Simulation summary

With r2SCAN+rVV10//rev-vdW-DF2, we obtain for the surface step CHCHC(O)CHCCHC* + O* → CCHC(O)CHCCHC* + OH* on the (0001) face of ruthenium (remark: not checked against measurements) a reaction energy at infinite separation of the adsorbed species of 0.41 eV.
Calculations on the surface step CH2C(O)CHC(CH)O* + O* → CH2C(O)CHC(C)O* + OH* on the (321) face of molybdenum with r2SCAN+rVV10//rev-vdW-DF2 (remark: not checked against measurements) yield a reaction energy at infinite separation of the adsorbed species of 0.16 eV.
With r2SCAN+rVV10, we obtain for the reaction O-H* + MoO2Cl2 → O-MoO2Cl* + HCl at a full inhibitor layer of butylphosphonic acid (bound by BuPO3H2 + OH* → PC4H10O3* + H2O; 0.7 per nm²) on methylated amorphous SiO2 as a model for SiOCH, with 2.8 Si–CH3 nm⁻² and 1.4 OH nm⁻² (lateral cell area: 1.45 nm²) (remark: not checked against measurements; one patch of a glass that a learned potential made; the separated products may be too high; the slab may have a lower form) a reaction energy from the separated reactants to the separated products of 0.51 eV.
Calculations on the reaction CHCHCCH* → CHCHC* + CH* on Rh(111) with rev-vdW-DF2 (remark: not checked against measurements) yield a reaction energy at infinite separation of the adsorbed species of -0.13 eV.